low-temperature orthorhombic NaCN (space group Pmmn); MS1; calculated smallest valence-to-conduction band gap at the same k-point: 6.191 eV
ScCuSSe (space group C2/m), (100) surface, 18.6 Å film; DFT (PBEsol); calculated smallest valence-to-conduction band gap at the same k-point: 0.626 eV
HgZnS2 (space group Pmn21); HSE06 hybrid DFT; calculated smallest valence-to-conduction band gap at the same k-point: 1.474 eV
(001) orthorhombic CsHg₂GaSe₄ surface (space group I222), film thickness 9.1 Å; SG4; calculated smallest valence-to-conduction band gap at the same k-point: 1.854 eV
(010) orthorhombic Al₅As₃Sb₂ surface (space group Imm2), film thickness 10.4 Å; HISS; calculated smallest valence-to-conduction band gap at the same k-point: 1.800 eV
monoclinic SrGeN₂ (space group P2₁/c); HSE06 hybrid DFT; calculated smallest valence-to-conduction band gap at the same k-point: 4.021 eV
NaYTl2Cl6 (space group R-3), (11-20) surface, 7.5 Å film; HISS; calculated smallest valence-to-conduction band gap at the same k-point: 5.518 eV
Sr2SiO4 (space group Fddd), (001) surface, 12.9 Å film; HISS; calculated smallest valence-to-conduction band gap at the same k-point: 5.837 eV